{"compound": "Ti5ZnAl4", "space_group": "P4/mmm", "system": "neutral Zn vacancy, 40-atom cell, from the pure elements", "method": "DFT-r2SCAN", "E_form [eV]": 2.29}
{"compound": "MoIrAl", "space_group": "Imma, #74", "system": "(001) slab, 11.2 Å film", "method": "GAM", "density of states within about 0.2 eV of the Fermi energy [states/eV per atom]": 0.632}
{"compound": "Ni5Ru3", "space_group": "Amm2, #38", "method": "DFT-PBEsol", "E_f [eV per atom]": 0.12}
{"compound": "In9Sn2Bi", "space_group": "P4/mmm, #123", "system": "neutral Sn-on-In antisite defect (Sn_In) (site 3 of 4), 24-atom cell, from the pure elements", "method": "DFT (LDA)", "remark": "doubtful: it includes the strain energy of another functional's geometry", "E_form [eV]": 0.09}
{"compound": "rhombohedral barium bismuthate", "system": "Re atom occupying a Bi lattice site (Re_Bi) (site 1 of 2), 1 in 6", "method": "HSE12s", "computed largest spacing between adjacent energy levels near the Fermi level [eV]": 1.817, "computed HOMO-LUMO gap [eV]": 1.817}
{"compound": "BeTlCl3", "space_group": "C2/m", "system": "(001) surface, 10.5 Å film", "method": "DFT-HSE06", "γ_surf [J/m^2]": 0.03}
{"compound": "TiTa4C4", "space_group": "I4/m", "method": "rev-vdW-DF2", "density of states within about 0.4 eV of the Fermi energy [states/eV per atom]": 0.405}
{"compound": "V5Mo", "space_group": "C2/m, #12", "system": "(010) slab, 8.5 Å film", "method": "DFT-HSE06", "remark": "doubtful: it includes the strain energy of another functional's geometry", "γ_surf [J/m^2]": 2.70}